Computed values

transition-state theory on r2SCAN+rVV10 (no better than guessing on published processes) predicts that the initial uptake of tricarbonyl(trimethylenemethane)ruthenium after the inhibitor butanal (100 Pa; a layer with a one-molecule gap in each cell wherever it stays) on clean (0001) surface of ruthenium versus AlN(0001) with 3/4 ML of NH2 and 1/4 ML of NH3 bound atop the surface Al atoms (precursor gas at 10 Pa) (remark: this method missed its lab check on sticking probabilities; first steps on ideal surfaces, not a film's selectivity; this approach missed its lab check on selectivity; uptake on AlN is rough; uptake on Ru(0001) is rough) has a log10 of the ratio of the uptake rate on Ru(0001) to that on AlN at 150 °C of 19.5, a log10 of the ratio of the uptake rate on Ru(0001) to that on AlN at 250 °C of 16.0 and a log10 of the ratio of the uptake rate on Ru(0001) to that on AlN at 350 °C of 13.5.